DFT results

With LDA, we obtain for a Bi-on-As substitution (BiAs) (next to 4 Ga) in AlGa2NAs2 in Imm2 (1 in 10) (remark: doubtful: it includes the strain energy of another functional's geometry) a substitution energy E_sub of 1.64 eV.

Calculations on Sb substituting for Ge (site 1 of 3) in Ge3Si5 in Pmm2 (1 in 12) with GGA-PBE (remark: doubtful: it includes the strain energy of another functional's geometry) yield a substitution energy E_sub of 0.94 eV.

With WC, we obtain for a Zr-on-Nb substitution (ZrNb) in NbTaO5 in P2/m (1 in 4) (remark: doubtful: it includes the strain energy of another functional's geometry) a substitution energy E_sub of 0.03 eV.

Calculations on a Sb-on-W substitution (SbW) in WNbSe2Te2 in P-6m2 (1 in 4) with rev-vdW-DF2 yield a substitution energy E_sub of 2.05 eV.